First-principles data

Crystal & Space group & Theory & Energy of formation [eV/atom] \\
\hline
Li4GeO3(O2) & Pmn21 & DFT (r2SCAN) & -1.8 \\
strontium metaborate & I-4, #82 & DFT (r2SCAN) & -2.8 \\